Within DFT (LDA), Y7CoIrTe2 [Cm] (remark: doubtful: it includes the strain energy of another functional's geometry) is found to have an energy relative to the composition-weighted average of Y7Co2Te2 and Y7Ir2Te2 in their Imm2 forms of 2.437 meV per atom.